When Zn0.67Mg0.33O, layered hexagonal, buckling suppressed by constraint, Ca dopant on 16.7% of cation sites (stress-free, Zn24Mg16Ca8O48 SQS supercell, one configuration) is calculated with r2SCAN+rVV10 (remark: not checked against measurements), the lattice parameter a is 3.528 Å and the lattice constant c is 4.399 Å. We ran DFT (r2SCAN) on an O atom (bonded to 1 Ga and 3 Zn; 3.66 Å from the defect) at an O vacancy holding one H (charge -1; as H on metal; the missing O was bonded to 2 Ga and 2 Zn; nearest metals Ga at 1.8 Å, Zn at 2.1 Å, Zn at 2.1 Å, Ga at 2.4 Å and Ga at 3.3 Å) in amorphous ternary oxide containing gallium and zinc in a mole ratio of 2 to 1 (remark: not checked against measurements; a learned potential made the glass; metals trap two of the electrons; includes a lasting rearrangement of the glass; without the cell's charged background, about 0.2 eV higher per unit of positive charge; with the core hole its sign may differ) and found that its initial-state ΔBE(O 1s) vs. the O mean in the defect-free film is 0.05 eV and its O 1s binding energy shift in the initial-state approximation, relative to the same atom without the defect is 0.33 eV. We ran rev-vdW-DF2 on solid Hg(SiMe3)2 (molecular crystal, space group Ccce, 4 formula units per primitive cell) (remark: this method missed its lab check on differences between like compounds; probably too high, as the crystal has no thermal expansion or disorder; a very soft mode may overstate the entropy and pressure) and found that its ΔS_sub(298 K, 1 bar) is 206 J/(mol K). We ran G0W0@ωB97X-D3(BJ)//ωB97X-D3(BJ) on gaseous SiCl2(NHMe2) (name: dichloro(dimethylamine)silicon) and found that its BE of occupied level 13 (levels counted from the highest, degeneracies grouped) is 18.6 eV. When the reaction C2H4* → CH2CH* + H* on Si-terminated HfSi(210) (axes b < c < a) is calculated with r2SCAN+rVV10//rev-vdW-DF2 (remark: not checked against measurements), the ΔrE for separately adsorbed species is -0.18 eV. We ran optB88-vdW//rev-vdW-DF2 on adsorbed SiH3SiH2SiH2 on CoSi(100) (mixed Co/Si termination, CH2CHCH2 precoverage 3.4 nm⁻²) (cell cross-section 1.17 nm^2) (remark: the same calculation in rev-vdW-DF2 missed its lab check on clean surfaces; the layer rearranges into a higher form than its reference, and a lower one may exist; an adsorbate has partly split; an adsorbed state may be short-lived) and found that its weakening of adsorption relative to the clean surface (positive if weaker) is 2.06 eV. We ran PBEsol on HSE06 geometries on the germanium-oxygen pair (Ge_C–O_C) in cubic diamond (C) (charge +1, spin 1/2, about Cs symmetry, nucleus: C with 4 C at 1.53 to 1.54 Å, 3.7 Å from the atom with the most spin, mean of 2 alike) and found that its A_iso(¹³C) is 11.9 MHz, its b(¹³C) (where A∥ = a + 2b) is 1.54 MHz and its integrated spin magnetization in the atom's Voronoi volume is 0.011 electrons. When an O vacancy near the interface of Al2O3/SiO2 on Si(001) (1.4 Å into the amorphous SiO2 from interface 4, the lower (001) face of Si against SiO2, at a site bonded to 2 Si) is calculated with hybrid DFT (HSE06) (remark: one site in one model; a metastable level; includes a wider rearrangement of the stack; this method missed its lab check), the +2/+1 CTL with respect to the VBM of Si is 0.24 eV, the EC − Et (+2/+1, Si) is 0.89 eV, the Fermi level above the amorphous Al2O3 VBM at which charge states +2 and +1 have equal formation energy is 3.40 eV, the Ec − E(+2/+1), amorphous Al2O3 is 2.03 eV, the Fermi level above the amorphous SiO2 VBM at which charge states +2 and +1 have equal formation energy is 3.89 eV and the Ec − E(+2/+1), amorphous SiO2 is 3.58 eV. We ran r2SCAN+rVV10//rev-vdW-DF2 on solid Er(C14H26NO2)3 (C14H26NO2 has SMILES COCCN=C(C=C([O-])C(C)(C)C)C(C)(C)C) (molecular crystal, space group P21/c, Z = 4 in the primitive cell) (remark: the same calculation in rev-vdW-DF2 missed its lab check on differences between like compounds) and found that its electronic sublimation energy (no vibrational corrections) is 194.2 kJ/mol and its approximate solid-to-gas enthalpy change at 298 K (static energy change − 2RT) is 189.2 kJ/mol. When a periodically ordered alloy containing 1 Be_W per 16 W lattice sites in W [Im-3m] (charge-neutral W15Be cell with Pm-3m symmetry, uniaxial tensile loading along [100], all other stress components relaxed to zero) is calculated with DFT (r2SCAN), the dilatation at 1% applied strain in tension is 0.4 %, the dilatation at 2.5% applied strain in tension is 1.1 %, the dilatation at 5% applied strain in tension is 2.1 %, the dilatation at 7.5% applied strain in tension is 3.0 %, the dilatation at 10% applied strain in tension is 3.7 % and the dilatation at 12.5% applied strain in tension is 4.1 %. When polar orthorhombic (Pca21) ZrO2 with Sr on 3.12% of the cation sites and W on 3.12% of the cation sites (no applied stress, one quasirandom Zr30SrWO64 supercell, single-domain homogeneous reversal, Pbcm-mediated, O crossing from one side of the cation planes to the other) is calculated with r2SCAN+rVV10, the V/N_cation at the transition state is 33.36 Å³ and the calculated energy band gap (at the transition state) is 2.8 eV. We ran HSE06 ΔSCF on r2SCAN+rVV10 geometries on an O atom (in C2H3O2; bonded to C; accepting an H bond from O) of reacted acetic acid (split into C2H3O2 (on Hf) and H (on O)) on HfO2 (amorphous, bare surface) (coverage = 0.84/nm2) (remark: its lab check passed, but had no case like this; one small patch, and a learned potential made the glass; other products may be lower) and found that its O 1s BE (vs. E_vac of the adsorbate-free surface, one-point calibration to experiment) is 536.93 eV and its O 1s CLS relative to the substrate component is 1.31 eV. When Ge at an W site in a-W36Si14N50 (site-averaged) is calculated with RPBE on r2SCAN geometries (remark: not checked against measurements; a learned potential made the glass; some hops end in hardly any well; the glass settled further at some sites; sites were chosen for an easy hop of the host's atom), the migration barrier into a neighboring W vacancy is 0.65 eV. We ran (RPA+rSE)@PBEsol//r2SCAN+rVV10 on the reaction O(surface) + H2S(g) → S(surface) + H2O(g) on initially bare rutile SnO2(110), after replacing 7.0 O per nm² by S (1.29 nm^2 surface supercell) (remark: not checked against measurements; sensitive to the slab's thickness) and found that its mean reaction energy between zero coverage and this coverage is -0.21 eV. We ran r2SCAN+rVV10//rev-vdW-DF2 on adsorbed Ru(CH3C(CH)C(CH2)CH3) on RuAl(110) with mixed Al/Ru termination (remark: the same calculation in rev-vdW-DF2 missed its lab check; some starts fell apart, so it may be short-lived; the slab's lower magnetic state isn't used) and found that its energy of formation from Ru(s), CH4(g) and H2(g) is 5.90 eV. When (CH3)2NNH2 on Cl/Ru(0001) at an Cl precoverage of 5.9 atoms/nm² (cell cross-section 1.02 nm^2) is calculated with rev-vdW-DF2 (remark: this method missed its lab check on clean surfaces), the binding energy to the surface (negative if bound) is -1.41 eV and the weakening of adsorption relative to the clean surface (positive if weaker) is 0.39 eV. When the gas-phase reaction RuCl4 + HCOOH → Ru(HCOO)Cl3 + HCl is calculated with ωB97M-V//ωB97X-D3(BJ) (remark: this method missed its lab check on activation energies; a ground state's spin is unsure), the activation enthalpy at 298 K relative to the separated reactants on the triplet surface is 20.6 kJ/mol. We ran binary-encounter-Bethe (BEB) theory on Hartree-Fock orbitals with an ωB97M-V threshold on gaseous Cu(dmae)2 (name: bis(2-dimethylaminoethoxo)copper) (remark: not checked against measurements; its ionization threshold is unsure) and found that its total electron-impact ionization cross section at 50 eV is 26.4 Å², its total electron-impact ionization cross section at 70 eV is 29.1 Å², its total electron-impact ionization cross section at 100 eV is 29.3 Å², its total electron-impact ionization cross section at 200 eV is 24.6 Å², its total electron-impact ionization cross section at 500 eV is 15.3 Å² and its total electron-impact ionization cross section at 1000 eV is 9.47 Å². We ran r2SCAN with a full core hole on an O atom (neighbours Ga at 1.80 Å (which has 4 O), Ga at 1.87 Å (5 O), Ga at 1.88 Å (5 O)) in amorphous ternary oxide containing gallium and zinc in a mole ratio of 1 to 1 (no defects, quench #2, broadening = 1 eV, energy calibrated to expt. ZnO peak) (remark: such values missed their lab check; a learned potential made the glass) and found that its O K-edge absorption onset at a cross section of 0.25 Mb is 533.04 eV, its spectral centroid Ec of the oxygen K-edge absorption in the range 528 to 548 eV is 539.45 eV, its photon energy of the 1st of 3 absorption maxima at the oxygen K edge is 534.7 eV, its O K-edge absorption peak energy (2nd of 3 peaks) is 539.4 eV and its hν at O K-edge XAS peak 3 of 3 is 542.2 eV. We ran RPBE on rescaled rev-vdW-DF2 geometries on substitutional Pd at the Ta site 1.3 Å below the Al-terminated Al3Ta(110) surface (remark: the same calculation in rev-vdW-DF2 missed its lab check on pure metals) and found that its Pd-for-Ta substitution energy vs. solid palladium and tantalum is 0.11 eV and its impurity segregation energy, E(this site) − E(same site type 4.0 Å deep) is 0.15 eV. We ran collision-limit rate theory on PBE0-D3(BJ)//ωB97X-D3(BJ) on the gas-phase protolysis Co(tmeda)Cl2 + (CH3)2NNH2 → Co(CH3N(CH3)NH)(tmeda)Cl + HCl (tmeda: tetramethylethylenediamine) (remark: the same calculation in ωB97M-V missed its lab check on rates; no saddle was found, and the real rate may be far lower) and found that its log10 of an upper limit on the rate constant (cm³ molecule⁻¹ s⁻¹) at 100 °C in the high-pressure limit is -27.4, its log10 of an upper limit on the rate constant (cm³ molecule⁻¹ s⁻¹) at 200 °C in the high-pressure limit is -24.0, its log10 of an upper limit on the rate constant (cm³ molecule⁻¹ s⁻¹) at 300 °C in the high-pressure limit is -21.8 and its log10 of an upper limit on the rate constant (cm³ molecule⁻¹ s⁻¹) at 400 °C in the high-pressure limit is -20.2. When one N2 molecule in amorphous Na2Si2O5 (at one cell's lowest site, centred 1.07 Å from the nearest atom of the undisturbed glass, closest contact N to Na 2.51 Å) is calculated with PBE0-D3(BJ) on r2SCAN+rVV10 geometries (remark: not checked against measurements; a learned potential made the glass; bonds of the glass change), the energy of solution from the gas phase (negative if energetically favourable) is 0.32 eV. We ran RPBE on r2SCAN geometries on molybdenum-site rhodium in molybdenum carbide (MoC) [P-6m2] (remark: not checked against measurements) and found that its dissolution energy of Rh with elemental bulk Rh and Mo as reference states is 1.74 eV. We ran DFT (r2SCAN) on an O atom (bonded to 4 In; 3.51 Å from the defect) at interstitial H (charge +1; as a hydroxyl; nearest metals Ga at 2.6 Å, In at 2.7 Å, In at 2.8 Å, In at 2.9 Å and Zn at 3.3 Å) in amorphous In-Ga-Zn oxide (In:Ga:Zn = 5:1:6) (remark: not checked against measurements; a learned potential made the glass; without the cell's charged background, about 0.2 eV higher per unit of positive charge; with the core hole its sign may differ) and found that its initial-state ΔBE(O 1s) vs. the O mean in the defect-free film is 0.36 eV and its O 1s binding energy shift in the initial-state approximation, relative to the same atom without the defect is 0.20 eV. When interstitial H near the interface of pseudomorphic Ge on Si(001) (0.0 Å into the Si from interface 1, bonded to 1 Ge + 1 Si at charge +1, bonded to 1 Si at charge -1) is calculated with HISS (remark: one site in one model; one charge is only metastable; the same calculation in HSE06 missed its lab check), the 0/-1 CTL with respect to the VBM of Ge is -0.12 eV. When a Hf atom (bonded to 4 N, and to 2 Si of the surface) of intact adsorbed Hf(NEtMe)4 on bare Si(100), with buckled dimers (p(2×2)) (coverage 0.42 per nm²) is calculated with HSE06 ΔSCF on r2SCAN+rVV10 geometries (remark: not checked against measurements; less sure, as electrons probably drifted into a level that the hole pulls down; less sure for a transition metal in a compound), the hafnium 4f7/2 photoemission binding-energy shift ΔEb, referenced to Hf bound to 4 N in tetrakis(ethylmethylamino)hafnium gas is 1.02 eV. We ran harmonic transition-state theory on rev-vdW-DF2 on Al(CH3)2* → Al(CH3)* + CH3* on the Al/Rh-terminated RhAl(110) surface with 9.9 preadsorbed Al atoms/nm² (cell cross-section 1.01 nm^2) (remark: this method missed its lab check on clean surfaces' barriers; the saddle is mainly another motion than the bond's breaking) and found that its log10 of the forward rate coefficient in s⁻¹ at 200 °C is 12.6, its log10 of the forward rate coefficient in s⁻¹ at 300 °C is 12.6, its log10 of the forward rate coefficient in s⁻¹ at 400 °C is 12.6 and its log10 of the site-normalized backward rate constant in s⁻¹ at unit coverages, 300 °C is 2.6. We ran HSE06 on r2SCAN geometries on an O atom (bonded to 4 Zn; 3.24 Å from the defect) at an O vacancy (charge 0; the missing O was bonded to 4 Zn; nearest metals Zn at 1.6 Å, Zn at 1.7 Å, Zn at 1.8 Å, Zn at 1.8 Å and Ga at 3.5 Å) in amorphous multicomponent oxide with In, Ga and Zn cations in a mole ratio of 1:1:4 (remark: such values missed their lab check; a learned potential made the glass) and found that its oxygen-17 quadrupolar coupling C_Q is 2.35 MHz. When a Ga atom (bonded to 5 O; 3.31 Å from the defect) at an O vacancy (charge +2; the missing O was bonded to 3 Ga; nearest metals Ga at 1.4 Å, Ga at 2.0 Å, Ga at 2.3 Å, Ga at 2.7 Å and Ga at 3.3 Å) in amorphous-phase Ga2O3 is calculated with DFT (r2SCAN) (remark: such values missed their lab check; a learned potential made the glass), the nuclear quadrupole coupling constant C_Q of ⁷¹Ga is -18.3 MHz and the quadrupolar asymmetry is 0.69. We ran DFT (r2SCAN) on In impurity at a Σ19 [1-10](331) symmetric tilt GB in fcc Cu (solute on the Cu site 3.3 Å away from the interface plane, boundary area of 1.11 nm² per solute atom) (remark: this method missed its lab check) and found that its E_seg vs. substitutional solute in bulk Cu (E_seg < 0: segregation favored) is -0.11 eV. We ran r2SCAN+rVV10 on a Cr adatom on Pt(111) and found that its shortest adatom–Pt bond length at the global-minimum site is 2.51 Å, its height above the topmost atom of the clean surface at the most stable adsorption site is 1.93 Å, its QTAIM (Bader) charge at the minimum-energy site is 0.94 e, its adatom local spin magnetic moment, magnitude, by Hirshfeld analysis at the energetically most favorable site is 3.94 μB and its relative energy of the hcp site with respect to the fcc site is 0.039 eV. We ran LAK on r2SCAN geometries on an O atom (neighbours In at 2.09 Å (which has 6 O), In at 2.19 Å (6 O), In at 2.20 Å (6 O), In at 2.30 Å (5 O); 2.88 Å from the defect) at an O vacancy (charge +2; the missing O was bonded to 4 In; nearest metals In at 1.8 Å, In at 2.3 Å, In at 2.5 Å, In at 2.8 Å and Ga at 3.5 Å) in amorphous ternary oxide containing indium and gallium in a mole ratio of 2 to 1 (remark: such values missed their lab check; a learned potential made the glass; includes a lasting rearrangement of the glass) and found that its oxygen-17 quadrupolar coupling C_Q is -2.20 MHz and its quadrupolar asymmetry is 0.78.